Calculated properties

compound  symmetry  theory  result
CsAcTe2  R-3m  DFT-PBEsol  hole effective mass m_h* harmonically averaged over directions 0.457 m0; G_Hill 13.45 GPa; isotropic Young's modulus in the Voigt–Reuss–Hill (VRH) scheme 34.23 GPa; C11 44.29 GPa; C12 13.89 GPa
Ba2Al2P2N  I4/mmm  DFT-r2SCAN  density of states N(E) averaged over approximately E_F ± 0.4 eV 0.267 states/eV per atom